Computed values

vdW-DF3-opt1 predicts that TiTa5NiPt [Pmm2] has an electronic density of states near the Fermi level (within about 0.4 eV) of 0.778 states/eV per atom and a ΔH_mix relative to TiTa5Pt2 (P-4m2) and TiTa5Ni2 (P-4m2) of 3.467 meV per atom. r²SCAN predicts that the Cr_V defect (site 3 of 3) in monoclinic Ba2V3O9 [P2_1] (1/6 substitution) (remark: doubtful: differences from other cells or methods may come from unequal k-meshes, smearings or other settings) has a largest on-site spin moment of 2.425 μB. DFT-LDA gives the (11-20) surface of LiBa2CuP2 [P-6m2] (6.4 Å film) a conduction band minimum below the vacuum level of 2.64 eV. GGA-PBEsol gives the (111) surface of Cs2NpBr6 [Fm-3m] (19.0 Å film) a magnetic moment of 0.33 μB per atom. HSE gives the (101) surface of BaScAu [P4/nmm] (12.1 Å film) a work function φ of 2.97 eV. TASK gives tetragonal RhPt3(110) [P4/mmm] (film 3.9 angstroms in thickness) an electronic density of states near the Fermi level (within about 0.2 eV) of 1.398 states/eV per atom. GGA-PBEsol predicts that orthorhombic Ga3Al2P4Sb [Imm2] has a computed E_gap of 0.68 eV. GGA-PBEsol predicts that rhombohedral LaYPS [R3m] has a V/N of 23.3 Å3/atom.